Calculated properties

When a Zn atom (bonded to 4 O at 1.89 to 2.02 Å) in amorphous gallium zinc oxide with an atomic Ga:Zn ratio of 1:1 (defect-free quenched configuration #6) is calculated with HSE06 on r2SCAN geometries (remark: such values missed their lab check; a learned potential made the glass), the ⁶⁷Zn quadrupolar coupling constant C_Q is 20.7 MHz.
We ran HSE06 on r2SCAN geometries on a Zn atom (bonded to 4 O; 3.86 Å from the defect) at an O vacancy holding one H (charge +1; as H on metal; the missing O was bonded to 4 Zn; nearest metals Zn at 1.6 Å, Zn at 2.0 Å, Zn at 2.1 Å, Zn at 2.9 Å and Zn at 3.5 Å) in amorphous Ga-Zn oxide (Ga:Zn = 1:5) (remark: such values missed their lab check; a learned potential made the glass) and found that its ⁶⁷Zn quadrupolar coupling constant C_Q is 20.3 MHz.
We ran r2SCAN meta-GGA on a Zn atom (bonded to 5 O; 2.71 Å from the defect) at interstitial H (charge +1; as a hydroxyl; nearest metals In at 2.5 Å, In at 2.6 Å, Ga at 2.6 Å, Zn at 2.7 Å and In at 2.7 Å) in non-crystalline In–Ga–Zn oxide with [In]:[Ga]:[Zn] = 2:1:3 (remark: such values missed their lab check; a learned potential made the glass) and found that its ⁶⁷Zn quadrupolar coupling constant C_Q is -21.8 MHz and its asymmetry parameter of the nuclear quadrupole interaction is 0.49.
We ran r2SCAN meta-GGA on a Zn atom (bonded to 4 O; 3.98 Å from the defect) at an O vacancy (charge +2; the missing O was bonded to 4 Zn; nearest metals Zn at 2.0 Å, Zn at 2.1 Å, Zn at 2.3 Å, Zn at 2.5 Å and Zn at 3.3 Å) in amorphous indium zinc oxide with an atomic In:Zn ratio of 1:5 (remark: such values missed their lab check; a learned potential made the glass; includes a lasting rearrangement of the glass) and found that its ⁶⁷Zn quadrupolar coupling constant C_Q is 7.4 MHz and its asymmetry parameter of the nuclear quadrupole interaction is 0.41.
When a Zn atom (bonded to 5 O at 2.02 to 2.31 Å) in non-crystalline In–Ga–Zn oxide with [In]:[Ga]:[Zn] = 1:1:2 (defect-free quenched configuration #8) is calculated with HSE06 on r2SCAN geometries (remark: such values missed their lab check; a learned potential made the glass), the ⁶⁷Zn quadrupolar coupling constant C_Q is 22.9 MHz.
We ran r2SCAN meta-GGA on a Zn atom (bonded to 4 O; 3.33 Å from the defect) at interstitial H (charge +1; as a hydroxyl; nearest metals Zn at 2.3 Å, Zn at 2.4 Å, Ga at 2.6 Å, Zn at 2.7 Å and Zn at 3.1 Å) in amorphous gallium zinc oxide with an atomic Ga:Zn ratio of 1:2 (remark: such values missed their lab check; a learned potential made the glass; includes a lasting rearrangement of the glass) and found that its ⁶⁷Zn quadrupolar coupling constant C_Q is -18.3 MHz and its asymmetry parameter of the nuclear quadrupole interaction is 0.83.
We ran LAK on r2SCAN geometries on a Zn atom (bonded to 4 O; 3.99 Å from the defect) (the lower in coupling of 2 such) at an O vacancy with one H 3.0 Å away (charge -1; as H on metal; the missing O was bonded to 1 In and 3 Zn; the metals nearest to the vacant site are Zn at 1.4 Å, Zn at 1.5 Å, In at 2.1 Å, Zn at 2.5 Å and Zn at 3.2 Å) in amorphous indium zinc oxide with an atomic In:Zn ratio of 1:3 (remark: such values missed their lab check; a learned potential made the glass; it may ionize in a larger cell; metals trap two of the electrons, and in HSE06 such forms are almost never as stable as charge +1) and found that its ⁶⁷Zn quadrupolar coupling constant C_Q is -13.1 MHz.
We ran LAK on r2SCAN geometries on a Zn atom (bonded to 4 O; 3.43 Å from the defect) at interstitial H (charge -1; as H on metal; nearest metals Zn at 1.7 Å, In at 1.9 Å, Zn at 2.8 Å, Zn at 3.0 Å and Zn at 3.4 Å) in amorphous In-Zn oxide (In:Zn = 2:1) (remark: such values missed their lab check; a learned potential made the glass; usually not the lowest form at this charge; includes a lasting rearrangement of the glass) and found that its ⁶⁷Zn quadrupolar coupling constant C_Q is 14.3 MHz.